Computed values

hexagonal Hf(10-11) covered by tetragonal Mo2N(001) by r2SCAN+rVV10 -> work of separation 4.48 J/m², shortest distance across 2.13 Å, contact potential -0.424 eV